According to PBEsol, the copper magnesium arsenide CuMgAs (#186) has a calculated E_g of 0.0 eV.

According to r2SCAN, the cesium silver iodide Cs₂AgI (#160) has an electron effective mass m* of 0.39 m_e.

At the HSE06 level, SnGe5Si2 (Cmm2) (+3% biaxial strain in the (001) plane) shows a volume per atom of 24 Å³/atom.

At the HSE06 level, Ag₂ZnSiS₄ (#7) (remark: doubtful: it includes the strain energy of another functional's geometry) shows a ΔH_f of -0.6 eV atom⁻¹.

According to HSE06, Sc₆Cu₄AlIn intermetallic (#139) has a bulk modulus B of 85 GPa.

According to r2SCAN+SOC, Rh2PtCu3 (Amm2) (+6.75% shear strain between [100] and [010]) has a density of states within about 0.2 eV of the Fermi energy of 1.054 states/eV per atom, a strain energy E_s of 18.48 meV per atom and a shearing stress of 6.846 GPa.

According to HSE12s, ScZr₄Mg intermetallic (#65) has a volume per atom of 24 Å³/atom.

At the SevenNet-l3i5 (machine-learned potential) level, the magnesium cadmium zinc oxide MgCdZn₂O₄ (#121) shows a ΔH_f of -1.6 eV atom⁻¹.

At the PET-OMAD-S (machine-learned potential) level, the magnesium cadmium selenide MgCd₃Se₄ (#8) shows a polycrystalline shear modulus in the Voigt-Reuss-Hill approximation of 13.18 GPa, a Hill-averaged Young's modulus of 36.31 GPa, an ω_max(Γ) of the simulation cell of 271.8 cm^-1, a mixing energy relative to CdSe and MgSe in the P63mc structure of 2.538 meV per atom, a Voigt-Reuss-Hill Poisson ratio ν_VRH of 0.378 and an isotropic aggregate V_P of 3.633 km s⁻¹.

At the HISS level, V₆Pd₂CuAu intermetallic (#38) shows a density of states within about 0.4 eV of the Fermi energy of 0.513 states/eV per atom and a mixing energy relative to V₃PdCu and V₃PdAu in the I4mm structure of 2.485 meV per atom.

At the HSEsol level, the magnesium scandium hafnium oxide MgSc₂HfO₆ (#148) shows a C13 of 42.53 GPa, a C33 of 152.9 GPa, a C44 of 45.36 GPa, a Voigt-Reuss-Hill Poisson ratio ν_VRH of 0.249, an isotropic aggregate V_P of 6.582 km s⁻¹ and a transverse wave speed c_T in a polycrystalline solid of 3.805 km s⁻¹.

At the HSE06 level, Sr₂NaLaIr intermetallic (#123) shows a C33 of 92.74 GPa, a C44 of 14.36 GPa, a Voigt-Reuss-Hill Poisson ratio ν_VRH of 0.275, an isotropic aggregate V_P of 3.409 km s⁻¹, a transverse wave speed c_T in a polycrystalline solid of 1.900 km s⁻¹ and a Θ_D (elastic) of 183.3 K.

According to PBEsol, Al4ZnGa (P4/mmm) has a ΔH_f of 0.0 eV atom⁻¹.

According to r2SCAN, the silver boride Ag₂B (#194) has a min. optical phonon freq. at Γ (imag. as negative) of 58.18 cm^-1.

According to HSE12s, Ga₂PSb (#12) has a min. optical phonon freq. at Γ (imag. as negative) of 57.26 cm^-1.

According to r2SCAN, KAlSeTe (I212121) has a largest Te–ligand distance in the first coordination shell of 2.622 angstrom.

According to MS0, Ba2ZrPbO6 (Fm-3m) (+1% uniaxial strain along [111]) has a strain energy E_s of 0.780 meV per atom and an axial stress under uniaxial loading (tensile positive) of 1.851 GPa.

At the r2SCAN level, TaNb₃Ni₂ intermetallic (#38) (biaxial ε_∥ = -1.6%, (100) plane) shows a min. optical phonon freq. at Γ (imag. as negative) of 117.7 cm^-1.

According to r2SCAN+rVV10, WNbS₂Te₂ (#8) has a cell parameter a of 5.945 angstrom, a b of 3.432 angstrom, a c-axis length of 13.44 angstrom, a mass per unit volume of 7.298 g cm⁻³, an average distance from each atom to its closest neighbor of 2.552 angstrom and a Te–neighbour distance averaged over the 3 closest atoms of 2.756 angstrom.

According to LDA, the cadmium mercury zinc selenide CdHgZn₂Se₄ (#156) (remark: doubtful: it includes the strain energy of another functional's geometry) has a ΔH_f of -0.5 eV atom⁻¹.

At the r2SCAN level, ZrRhAl2 (Cmcm) shows a calculated E_g of 0.0 eV.

At the HSE06 level, the francium gallium oxide FrGaO₂ (#122) shows a calculated E_g of 4.5 eV.

In experiments on unstrained MgGeO3 (phase not stated), the refractive index is 1.741 (at 589 nm, least principal value). At the HSE06+BSE level, magnesium metagermanate (MgGeO₃) (#63) (in the unit cell of MgSiO₃) shows a 589 nm refractive index with excitonic contributions included of 1.863.

At the PBEsol level, Cs₃BS₃ (#176) shows an ε(0) of 4.

According to revTPSS, Ti₂MnRu intermetallic (#225) has a ΔH_f of -0.5 eV atom⁻¹.

At the MEAM (force field) level, MoPt2-type VNi₂ (biaxial ε_∥ = -0.8%, (010) plane) (remark: doubtful: it relaxed to a cell whose proportions differ from the given one's by over 8%) shows a min. optical phonon freq. at Γ (imag. as negative) of 241.2 cm^-1.

At the PBEsol level, the calcium nickel silicide CaNi₂Si (#166) shows a C13 of 32.74 GPa, a C33 of 121.5 GPa, a C44 of 19.79 GPa, a direction-averaged Drude plasma frequency of 5.833 eV, a Drude ħω_p (ab-plane component) of 6.925 eV and a Drude plasma frequency for light polarized along c of 2.483 eV.

At the WC level, the cesium rubidium bromide Cs₃RbBr₄ (#65) shows a calculated E_g of 4.3 eV.

At the PET-OMAD-S+D3(BJ) (machine-learned potential) level, In₃GaTe₂SeS (#8) (remark: without LO-TO splitting) shows a highest phonon wavenumber at q = 0 (without LO–TO splitting) of 291 cm^-1.

According to MS1, BaCo2C2 (I4/mmm) has a ΔH_f of 0.1 eV atom⁻¹.

At the LAK level, TaRuBi intermetallic (#216) shows a calculated minimum direct band gap of 0.969 eV.

At the r2SCANh level, MoTlOCl4 (C2) shows a magnetic moment of 0.1 μ_B/atom.